Calculated properties

MACE-MPA-0 (machine-learned potential) run on GeTi3O8 (Pmmm) finished: average volume per atom = 10 Å3/atom
SevenNet-0 (machine-learned potential) run on Mn₄GaAlB₄ (C2/m) finished: average volume per atom = 9 Å3/atom
PBE+U run on Ba₂Gd₃Al₉ (R3m) finished: average volume per atom = 24 Å3/atom
rVV10 run on B₂NSb (P6̄m2) finished: average volume per atom = 16 Å3/atom
SevenNet-0 (machine-learned potential) run on Ge₃C (C2/m), +1% biaxial strain in the (010) plane finished: average volume per atom = 18 Å3/atom
GFN1-xTB (tight binding) run on GaAl2P3 (Cmc21), Cmc21 order with 56% unlike pairs finished: average volume per atom = 22 Å3/atom
MACE-MPA-0 (machine-learned potential) run on TiTaSi₄ (Amm2), -0.5% uniaxial strain along [010] finished: average volume per atom = 14 Å3/atom
PBEsol run on Li4TiH4 (I4/m) finished: average volume per atom = 10 Å3/atom